{"formula": "pristine rhodium (111) substrate", "case": "surface Rh atom (bonded to 9 Rh, and to Cl and Al of the adsorbate; 0.1 Å above the adsorbate-free surface's top heavy atom; one of 2 alike) beside intact adsorbed AlCl3, θ = 1.01 nm⁻²", "xc": "RPBE ΔSCF on r²SCAN+rVV10 geometries", "remark": "its lab check passed, but had no case like this; at best metastable, as a reacted form is lower", "Rh 3d5/2 core-electron binding energy (CEBE) from EF on a scale anchored to one measured line [eV]": 306.98, "Rh 3d5/2 BE shift from the substrate signal [eV]": -0.24}